Calculated properties

Al12 Mo2 Nb1 Ti1 (I4/mmm, No. 139), neutral molybdenum antisite on the aluminum site (MoAl) (next to 8 Al, 2 Nb and 2 Ti), supercell size: 32 atoms by r²SCAN → mean density of states in a window of roughly ±0.4 eV centred on E$_{F}$ 0.346 states/eV per atom